LDA gives Cr3P [I-4] (remark: doubtful: the average over energy may be far from the value at the Fermi level itself, and can even change the other way) a DOS near EF (about ±0.4 eV) of 1.022 states/eV per atom. AM05 predicts that MnP-type nickel monosilicide [Pnma] has a DOS near EF (about ±0.4 eV) of 0.288 states/eV per atom.